Calculated properties

When Rb3TlGa4Se4Te4 (space group C222) is calculated with GGA-PBEsol, the directional harmonic mean hole mass ⟨1/mh*⟩⁻¹ is 0.672 m_e and the E_mix (ref. TlGaSeTe and RbGaSeTe, both Fmmm) is 2.301 meV per atom.
We ran PBE+D3 on BiSbS2I2 (space group Pmn21) (remark: doubtful) and found that its directional harmonic mean hole mass ⟨1/mh*⟩⁻¹ is 0.675 m_e.
When Te4Se5 (space group P1) is calculated with GGA-PBE (remark: doubtful), the directional harmonic mean hole mass ⟨1/mh*⟩⁻¹ is 0.294 m_e.
When Hf2ZrS4Se2 (space group C2/m) is calculated with vdW-DF-cx, the directional harmonic mean hole mass ⟨1/mh*⟩⁻¹ is 0.417 m_e.
We ran GGA-PBEsol on HfGe2Si3N8 (space group Cm) (remark: doubtful) and found that its directional harmonic mean hole mass ⟨1/mh*⟩⁻¹ is 0.671 m_e.
When alpha-MoTe2 is calculated with rev-vdW-DF2 (remark: doubtful), the directional harmonic mean hole mass ⟨1/mh*⟩⁻¹ is 1.512 m_e.
We ran GLLB-SC on BiSbTe3 (space group C2/m) and found that its directional harmonic mean hole mass ⟨1/mh*⟩⁻¹ is 0.144 m_e. In experiments on BiSbTe3 (R-3m), the hole mass is 0.14 m_e (single crystal, cyclotron mass, p-type metallic sample, Shubnikov-de Haas oscillations).
We ran GLLB-SC on an isolated sheet of SbAsO4 (remark: doubtful) and found that its directional harmonic mean hole mass ⟨1/mh*⟩⁻¹ is 0.921 m_e.
We ran GGA-PBE on K2ReI3Cl3 (space group Fmm2) (remark: doubtful) and found that its directional harmonic mean hole mass ⟨1/mh*⟩⁻¹ is 2.135 m_e and its highest spin moment of any atom is 2.193 μ_B.
When ordered Ba0.25Sr0.75O (space group Pm-3m) is calculated with r2SCAN meta-GGA, the directional harmonic mean hole mass ⟨1/mh*⟩⁻¹ is 0.875 m_e.
When ordered W0.5Mo0.5O3 (space group Pm) is calculated with optB88-vdW (remark: doubtful), the directional harmonic mean hole mass ⟨1/mh*⟩⁻¹ is 1.752 m_e.
When InAlS3 (space group R32) is calculated with GGA-PBE, the directional harmonic mean hole mass ⟨1/mh*⟩⁻¹ is 0.688 m_e, the Voigt–Reuss–Hill shear modulus is 33.58 GPa, the Young's modulus (Voigt–Reuss–Hill average) is 88.75 GPa, the second-order elastic constant C11 is 137.7 GPa, the second-order elastic constant C12 is 70.06 GPa and the second-order elastic constant C13 is 49.29 GPa.